{"compound": "Br3I3Mg2Pb", "space_group": "Pm", "method": "PBE+D3(BJ)", "average nearest-neighbor distance around I (CN = 3) [Å]": 3.007, "average nearest-neighbor distance around Br (CN = 3) [Å]": 2.831}